compound  case  functional  remark  binding energy (positive = bound) relative to interstitial H located 7.2 Å into the Ge, with the Fermi level at the Ge valence band maximum [eV]  Eb (relative to H_i at 7.2 Å depth in Ge, EF = EV + Eg/2 of Ge, positive if bound) [eV]  E_bind w.r.t. interstitial H lying 7.2 Å into the Ge (εF = E_CBM of Ge, positive if exothermic) [eV]
Ge dangling bond (backed by three Ge) with added H near the interface of nitrided GeO2 on Ge(001)  0.9 Å into the Ge from interface 2  DFT (r2SCAN)  one site in one model; a lower structure may be missing; not checked against measurements  1.78  1.78  1.60